Simulation summary

Formula; Symmetry; Case; Theory; Bulk modulus [GPa]; experimental value
chalcopyrite BeSiAs2; I-42d; -; r2SCAN meta-GGA; 84; -
LiNiBeSi; F-43m; -; r²SCAN+rVV10; 139; -
ScTi2W3C6; R3m; -; r2SCAN meta-GGA; 309; -
Y2AlTeSeBr3Cl2; C2; -; r2SCAN meta-GGA; 10; -
YAg3OCl4; P4/nmm; -; r2SCAN meta-GGA; 47; -
RaCu2O4; Cmmm; -; r²SCAN+U; 64; -
AlS; P-3m1; -; r2SCAN meta-GGA; 23; -
LaZnSi; P-6m2; -; r2SCAN meta-GGA; 81; -
CsKPdP2; Cmcm; -; r²SCAN+rVV10; 29; -
GaAl(BO3)2; P2/c; -; r2SCAN meta-GGA; 221; -
Sr3Ti3O8; Pmma; -; r2SCAN meta-GGA; 149; -
Na2Si2O5; P2_1; -; r2SCAN meta-GGA; 47; -
Cu3InS4; I-42m; -; r2SCAN meta-GGA; 82; -
ilmenite FeTiO3; -; -; r2SCAN meta-GGA; 200; bulk modulus 177 GPa (ilmenite, K' fixed at 4, high-pressure X-ray diffraction)
Mo4N3H; P6_3/mmc; -; DFT (PBEsol); 359; -
Sc3FeCo8Al4; I4/mmm; -; DFT (PBEsol); 171; -
Sr2YFeO6; P2_1/c; -; r²SCAN+U; 147; -
VMo2C2; R-3m; -; r2SCAN meta-GGA; 293; -
TiWC2; P6_3/mmc; -; DFT (PBEsol); 338; -
zinc-blende RuC; -; non-spin-polarized; r²SCAN+rVV10; 282; -
Sc4CO3; R-3m; -; r2SCAN meta-GGA; 176; -
Ca3Ta4O12F2; R-3m; -; r2SCAN meta-GGA; 144; -
Ag2MgSiTe4; I-4; -; r²SCAN+rVV10; 46; -
BaLaScZrO6; C2/m; -; DFT-LDA; 173; -
Sc3SeS2; Fddd; -; r2SCAN meta-GGA; 98; -
NiAlSi; Cmce; -; r2SCAN meta-GGA; 122; -
TiRuIr6; Fm-3m; -; r2SCAN meta-GGA; 345; -
LaNdRhIrO6; Cm; -; r2SCAN meta-GGA; 204; -
K2Ag3S2I; R-3m; -; r2SCAN meta-GGA; 11; -
pyrite-type NiP2; -; -; r2SCAN meta-GGA; 157; -
LiB2C2; Pnnm; -; r2SCAN meta-GGA; 111; -
TlCo2Te2; Cmmm; -; r2SCAN meta-GGA; 36; -